DFT (r2SCAN) run on LiOH (P4/nmm, no. 129) finished: density-of-states mass of the electrons = 0.68 mₑ, electron mass in the lightest direction = 0.68 mₑ, electron mass in the heaviest direction = 0.70 mₑ, electrons' distance to the next band at their edge = 2.44 eV, density-of-states mass of the holes = 5.50 mₑ, hole mass in the lightest direction = 3.20 mₑ
DFT (r2SCAN) run on γ-In2S3 finished: density-of-states mass of the electrons = 0.70 mₑ, electron mass in the lightest direction = 0.28 mₑ, electron mass in the heaviest direction = 0.41 mₑ, electrons' distance to the next band at their edge = 3.17 eV, density-of-states mass of the holes in r2SCAN = 6.02 mₑ, hole mass in the lightest direction = 0.41 mₑ
DFT (r2SCAN) run on CuGaO2 (Pna21, no. 33) finished: density-of-states mass of the electrons = 0.88 mₑ, electron mass in the lightest direction = 0.44 mₑ, electron mass in the heaviest direction = 1.21 mₑ, electrons' distance to the next band at their edge = 3.55 eV, density-of-states mass of the holes = 19.51 mₑ, hole mass in the lightest direction = 11.39 mₑ
DFT (r2SCAN) run on MgHgO2 (R-3m) finished: density-of-states mass of the electrons = 1.90 mₑ, electron mass in the lightest direction = 0.37 mₑ, electron mass in the heaviest direction = 1.15 mₑ, electrons' distance to the next band at their edge = 3.14 eV, density-of-states mass of the holes = 4.50 mₑ, hole mass in the lightest direction = 1.42 mₑ
DFT (r2SCAN) run on TlPb2Nb3O10 (C2/m, no. 12) finished: density-of-states mass of the electrons = 1.92 mₑ, electron mass in the lightest direction = 1.78 mₑ, electron mass in the heaviest direction = 2.76 mₑ, electrons' distance to the next band at their edge = 0.02 eV, density-of-states mass of the holes = 2.78 mₑ, hole mass in the lightest direction = 2.71 mₑ
r2SCAN+D4 run on BiIBrCl (Pnma, no. 62) finished: density-of-states mass of the electrons = 2.30 mₑ, electrons' least distance to the next band, among the states near their edge = 0.00 eV, electron mass in the lightest direction = 0.25 mₑ, electron mass in the heaviest direction = 4.99 mₑ, electrons' distance to the next band at their edge = 0.01 eV, density-of-states mass of the holes = 4.37 mₑ
DFT (r2SCAN) run on SrCu2O2 (I41/amd, no. 141) finished: density-of-states mass of the electrons = 0.451 mₑ, electron mass in the lightest direction = 0.429 mₑ, electron mass in the heaviest direction = 0.546 mₑ, electrons' distance to the next band at their edge = 0.08 eV, density-of-states mass of the holes = 3.391 mₑ, hole mass in the lightest direction = 1.396 mₑ
DFT (r2SCAN) run on Zn2GeO4 (I-42d, no. 122) finished: density-of-states mass of the electrons = 0.28 mₑ, electron mass in the lightest direction = 0.28 mₑ, electron mass in the heaviest direction = 0.29 mₑ, electrons' distance to the next band at their edge = 3.40 eV, density-of-states mass of the holes = 15.43 mₑ, hole mass in the lightest direction = 4.71 mₑ